Compound; Space group; System; Method; Remark; Result
Sc3Te2Se2; C2/m, no. 12; -; r2SCAN; -; "volumetric mass density 5.10 g/cm3; energy above the convex hull of competing phases 19 meV/atom; cohesive energy (E_coh) 4.78 eV per atom; total DOS at the Fermi energy 0.33 per eV per atom"
Ga2GeO5; Pnnm; -; HSE06; -; atomic volume 12.3 Å³/atom
Dy2SrO4; Pnma, no. 62; -; PBE0; 4f levels left out; theoretical electronic band gap 6.00 eV
Cr2Sc2Ba3As2O5; I4/mmm, no. 139; -; r2SCAN; -; "volumetric mass density 5.52 g/cm3; energy above the convex hull of competing phases -15 meV/atom; cohesive energy (E_coh) 5.42 eV per atom; total DOS at the Fermi energy 0.32 per eV per atom"
Ru2ThGe2; I4/mmm, no. 139; -; r²SCAN, for the best-conducting or the mean polarisation; above a zero of ε1 at 1.74 eV that is too damped to count; lowest plasmon energy ħω_p (highest-conductivity or averaged polarization) 16.35 eV
Ti5CaSr2Ba2O15; Pm, no. 6; -; DD-r²SCANH with spin-orbit coupling; -; theoretical electronic band gap 3.91 eV
CoMn2; Cmcm, no. 63; -; r2SCAN; -; "volumetric mass density 7.47 g/cm3; energy above the convex hull of competing phases 140 meV/atom; cohesive energy (E_coh) 3.81 eV per atom; total DOS at the Fermi energy 0.42 per eV per atom"
VTaP; Pnma, no. 62; -; the Boltzmann equation for a metal (on r²SCAN's electron-phonon coupling, with PBEsol's spin-orbit correction); -; "electron MFP at 300 K 3.3 nm; intrinsic (phonon-limited) resistivity ρ at 300 K 38.84 uOhm cm; line resistivity at 8 nm linewidth and 300 K (square cross-section, r2SCAN with any spin-orbit coupling correction) 38.3 uOhm cm; Drude relaxation time at 300 K (r2SCAN, with any spin-orbit correction) 7.3 fs; maximum-to-minimum directional resistivity ratio from r2SCAN with any spin-orbit coupling correction 1.63; ρph(300 K) along the best-conducting direction (r2SCAN, SOC-corrected where applicable) 28.88 uOhm cm"
Y4BS3; Pm-3m, no. 221; -; r2SCAN; -; "volumetric mass density 4.65 g/cm3; energy above the convex hull of competing phases 57 meV/atom; cohesive energy (E_coh) 5.77 eV per atom; total DOS at the Fermi energy 0.24 per eV per atom"
Sc4Sb3Te; Pm-3m, no. 221; -; r²SCAN+rVV10; -; "αV/3 at 300 K (r2SCAN, full QHA) 11.7 ppm/°C; proportion of the positive part of the thermal expansion coefficient α at 300 K cancelled by phonons with Grüneisen parameter γ < 0, from r2SCAN with van der Waals corrections 2 %"
AlSrLi4; P6/mmm, no. 191; -; linear response in r²SCAN; -; electron-phonon coupling strength 0.42
magnesium orthogermanate (Mg2GeO4); C2/m, no. 12; (11-1) facet; r2SCAN; -; VBM depth below vacuum 5.87 eV
Sr6ScGaB6O18; R-3, no. 148; -; HSE06; -; "theoretical lowest direct bandgap 6.83 eV; theoretical band-gap energy (incl. SOC) 6.73 eV"
TiIrO4; Cmmm; -; r2SCAN; -; atomic volume 10.6 Å³/atom
PtCa; Pm-3m, no. 221; -; r2SCAN; -; ΔHf -0.93 eV per atom
NiCa2TeO6(011) surface; P21/c, no. 14; -; r²SCAN+U; may be polar; surface formation energy 1.90 J/m^2